First-principles data

Rh5NiIn6 [P2/m], (001) surface, 20.5 Å film
functional: optB88-vdW
average DOS within approximately ±0.2 eV of the Fermi level: 0.458 states/eV per atom

Y3Sb2S [P-3m1], (10-10) surface, film thickness 7.2 Å
functional: DFT-r2SCAN
average DOS within approximately ±0.2 eV of the Fermi level: 0.707 states/eV per atom

Zn2In3 [P4/mbm], (100) surface, film thickness 10.8 Å
functional: DFT-r2SCAN
remark: doubtful
average DOS within approximately ±0.2 eV of the Fermi level: 0.449 states/eV per atom

TiPd [P4/mmm]
functional: DFT-r2SCAN
average DOS within approximately ±0.2 eV of the Fermi level: 1.112 states/eV per atom
average vF: 3.862 10⁵ m/s

Ta4In [C2/m], (100) surface, film thickness 6.8 Å
functional: MVS
remark: doubtful: the cells may differ in a second way, such as a distortion that only some of them made, so their differences needn't come from the stated change
average DOS within approximately ±0.2 eV of the Fermi level: 1.152 states/eV per atom

ScAgSn [P63mc], (10-10) surface, film thickness 15.8 Å
functional: DFT-HSE06
average DOS within approximately ±0.2 eV of the Fermi level: 0.272 states/eV per atom

AgCu3Al2 [P3m1]
functional: DFT-PBEsol
average DOS within approximately ±0.2 eV of the Fermi level: 0.299 states/eV per atom
polycrystalline shear modulus in the Voigt-Reuss-Hill approximation: 41.03 GPa
Hill Young's modulus EH: 111.1 GPa
elastic stiffness coefficient c11: 181.8 GPa
elastic stiffness coefficient c12: 108.8 GPa
elastic stiffness coefficient c13: 82.29 GPa

ZrTiAs2 [P63mc], (11-20) surface, film thickness 5.5 Å
functional: DFT-HSE06
average DOS within approximately ±0.2 eV of the Fermi level: 0.379 states/eV per atom

Ca3Mg2Ga4 [C2/m], (110) surface, film thickness 12.4 Å
functional: DFT-PBEsol
average DOS within approximately ±0.2 eV of the Fermi level: 0.685 states/eV per atom

Ir2ZnGa [P4/mmm], (110) surface, 12.7 Å film
functional: WC
remark: doubtful
average DOS within approximately ±0.2 eV of the Fermi level: 0.615 states/eV per atom

Co3PtPd [R3m], (11-20) surface, film thickness 6.6 Å
functional: DFT-r2SCAN
average DOS within approximately ±0.2 eV of the Fermi level: 0.785 states/eV per atom
spin polarisation of the electronic states near the Fermi level: -62.84 %
maximum spin magnetic moment on a single atom: 2.203 μB

MgNi4P2 [R-3m], (11-20) surface, film thickness 9.4 Å
functional: DFT-HSE06
average DOS within approximately ±0.2 eV of the Fermi level: 0.386 states/eV per atom

Hf6CN5 [C2/m], (100) surface, 20.3 Å film
functional: DFT-r2SCAN
average DOS within approximately ±0.2 eV of the Fermi level: 0.252 states/eV per atom

alpha-Fe2O3 [R-3c]
functional: DFT-PBEsol
average DOS within approximately ±0.2 eV of the Fermi level: 0.777 states/eV per atom
spin polarisation of the electronic states near the Fermi level: -99.09 %

CaCuP2, (100) thin film, ~10 Å thick, indexed on the ordered crystal's axes, outermost Ca replaced by Y
functional: HSEsol
remark: doubtful
average DOS within approximately ±0.2 eV of the Fermi level: 0.209 states/eV per atom

SrAu2Al2 [P4/nmm], (100) surface, 4.4 Å film
functional: WC
remark: doubtful
average DOS within approximately ±0.2 eV of the Fermi level: 0.523 states/eV per atom

TiNb2Ru3 [P-3m1], (11-20) surface, film thickness 8.8 Å
functional: vdW-DF3-opt1
remark: doubtful
average DOS within approximately ±0.2 eV of the Fermi level: 0.657 states/eV per atom

V8Ir [I4/mmm], (100) surface, film thickness 4.4 Å
functional: DFT-PBEsol
average DOS within approximately ±0.2 eV of the Fermi level: 1.842 states/eV per atom

Sr2Cu [C2/m], (010) surface, film thickness 4.3 Å
functional: vdW-DF3-opt2
remark: doubtful
average DOS within approximately ±0.2 eV of the Fermi level: 0.738 states/eV per atom

CoTi2S4 [C2/m], (010) surface, film thickness 6.6 Å
functional: DFT-r2SCAN
average DOS within approximately ±0.2 eV of the Fermi level: 0.600 states/eV per atom

Mn3Co, (0001) thin film, thickness ≈ 8 Å, Ir substituted for the outermost Co
functional: v2-sregTM
average DOS within approximately ±0.2 eV of the Fermi level: 1.114 states/eV per atom

HfGeTe [P4/nmm], (100) surface, film thickness 5.8 Å
functional: DFT-HSE06
average DOS within approximately ±0.2 eV of the Fermi level: 0.493 states/eV per atom

NiV2S4 [C2/m], (001) surface, 5.2 Å film
functional: DFT-HSE06
average DOS within approximately ±0.2 eV of the Fermi level: 0.132 states/eV per atom

YNi2Ga, (11-20) thin film, ~12 Å thick, indexed on the ordered crystal's axes, outermost Ga replaced by Al
functional: DFT-HSE06
average DOS within approximately ±0.2 eV of the Fermi level: 0.537 states/eV per atom